Simulation summary

According to DFT-r2SCAN, Mg17Al11Ge (space group Cm) has a shortest Al–Ge distance of 2.66 angstrom, an Al–Al nearest-neighbor distance of 2.67 angstrom, a shortest Mg–Ge distance of 2.84 angstrom, a shortest Mg–Al distance of 2.87 angstrom and a Mg–Mg nearest-neighbor distance of 3.02 angstrom. According to DFT-r2SCAN, Sc6Pd5Zn (space group Cmmm) has an unscreened plasma frequency of 5.16 eV, a root mean square (RMS) electron velocity on the Fermi surface of 5.48 ×10⁵ m/s, a ρ0λ product of 10.6 ×10⁻¹⁶ Ω m², a min. plasma freq. of 5.00 eV, an ωp,max of 5.31 eV and a resistivity scaling figure of merit ρλ for the best axis of 9.98 ×10⁻¹⁶ Ω m². At the DFT-r2SCAN level, Sr2ScPd7P3 (space group I-4m2) shows an ε′(633 nm) of -2.0 and an ε2 at 633 nm of 18. According to r2SCAN+U, Ag3PuI2F6 (space group C2/m) has an atomic volume of 22 A^3/atom. At the DFT-r2SCAN level, MgCoNiSn (space group F-43m) shows a magnitude of ms(Co) with SOC of 1.37 Bohr magnetons, a magnitude of ms(Ni) with SOC of 0.28 Bohr magnetons and a net spin magnetisation including spin-orbit coupling of 1.44 μB per formula unit. At the DFT-r2SCAN level, YAg5Zn2 (space group Immm) shows a density of electronic states at εF of 0.36 per eV per atom. According to r2SCAN+rVV10, Au2(Se6)(AsF6)2 (space group P-1) has a pressure derivative of the band gap of -4.3 meV/GPa, a calculated volume deformation potential of the band gap aV of 0.12 eV, a calculated direct-gap volume deformation potential aV of 0.85 eV and a bulk modulus B of 27.2 GPa. At the DFT-HSE06 level, Fe2P5O15 (space group Pc) shows a highest Fe on-site moment magnitude within atom-centered spheres of 4.11 Bohr magnetons. According to r2SCAN+rVV10, Zr2InBi2 (space group P4/mbm) has an atomic volume of 25 A^3/atom. According to DFT-r2SCAN, FeNb2Se4 (space group C2/m) has an E_form of -0.8 eV atom⁻¹. At the r2SCAN+U level, Cu2Mn3V(PO4)6 (space group P1) shows a local magnetic moment on V of 0.80 Bohr magnetons. At the DFT-r2SCAN level, MgTi2 (space group Cmcm) shows an elastic constant C44 of 60.6 GPa, an elastic constant C55 of 28.5 GPa and an elastic constant C66 of 20.5 GPa. At the r2SCAN+U+rVV10 shifted to the HSE06 gap level, NaTl3VCl6 (space group R-3m) shows a static index of refraction (electronic only) of 1.89, an optical permittivity ε_opt of 3.57, a RI at 589 nm of 1.94, a birefringence in the long-wavelength limit of 0.059, a birefringence at 589 nm of 0.073 and a direct absorption edge (α = 1 μm⁻¹) of 3.24 eV. According to DFT-r2SCAN, NaFeTiS3 (space group P21/m) has a per-atom electron population of the occupied Fe(3d) states of 6.5, an iron 3d band centre (filled states only, valence band top at zero) of -3.00 eV, a per-atom electron population of the occupied Ti(3d) states of 2.7, a titanium 3d band centre (filled states only, valence band top at zero) of -2.72 eV, a per-atom electron population of the occupied S(3p) states of 4.8 and a sulfur 3p band centre (filled states only, valence band top at zero) of -3.59 eV. At the DFT-r2SCAN level, SrRh4In2Ge4 (space group I-42m) shows a calculated bandgap energy of 0.0 eV. According to DFT-r2SCAN, Ti6CoRh (space group I4/mmm) has a K0 of 139 GPa.